compound	space group	system	theory	remark	result	experimental value
Ti-Co-Ni-Zn compound TiCoNiZn	F-43m, No. 216	(110) surface, 6.1 Å thick film	r2SCAN	-	E_vac − EF 4.56 eV	-
Ti-Nb-Mo compound TiNb4Mo5	P4/mmm, No. 123	(110) surface, 9.0 Å thick film	r²SCAN+SOC	-	E_vac − EF 4.51 eV	-
Hf6SnC	R-3	-	PBEsol	-	elastic constant C33 236.1 GPa; elastic constant C44 60.78 GPa; Voigt-Reuss-Hill Poisson ratio ν_VRH 0.290; longitudinal acoustic velocity (polycrystalline average) 4.061 km s⁻¹; S-wave velocity of the polycrystalline material 2.208 km s⁻¹; ΘD (elastic) 271.9 K	-
Ti2MnFeRh2Al2	P-4m2	-	r2SCAN	-	DOS within ~0.4 eV of EF 0.447 states/eV per atom; degree of spin polarisation around EF -79.49 %; highest spin magnetic moment among all atomic sites 1.437 Bohr magnetons	-
monoclinic WO3	P2_1/c, No. 14	As(W) defect (site 2 of 2), 1 of 8 replaced	r2SCAN	-	computed largest Eg near the Fermi energy 1.824 eV; computed E_gap (HOMO-LUMO) 0.000 eV	WO3 (P21/c): band gap = 2.7 eV (n-type)
V-Rh-Ni-Zn compound VRhNiZn	P4mm, No. 99	-	PET-OMat-S (machine-learned potential)	without LO-TO splitting	ω_max(Γ) 253 cm^-1	-
BaIn4Sb2	C2/m	-	PET-MAD-S 1.6 (machine-learned potential)	without LO-TO splitting	ω_max(Γ) 165 cm^-1	-
In2SnO5 (indium tin oxide)	Cmcm, No. 63	(001) surface, 15.7 Å thick film	HSE06	-	surface formation energy 1.14 J/m²	-
Ni-Ti compound NiTi	Pnma, No. 62	-	HSE06	-	DOS within ~0.4 eV of EF 0.483 states/eV per atom	-
Hf-Zr-Mo-Zn compound HfZrMoZn	P4mm, No. 99	V(Zn)^0 defect, pure-element reservoirs, 32-atom supercell	r²SCAN+SOC	doubtful: it includes the strain energy of another functional's geometry	formation energy E_f 1.87 eV	-
Ti2Ni3Si4 (titanium nickel silicide)	P-3m1, No. 164	(11-20) surface, 5.7 Å thick film	HSE12s	-	DOS within ~0.2 eV of EF 0.366 states/eV per atom	-
KTlAu2Te2 (potassium thallium gold telluride)	P-3m1, No. 164	(11-20) surface, 11.6 Å thick film	MS0	doubtful: it includes the strain energy of another functional's geometry	surface formation energy 0.28 J/m²	-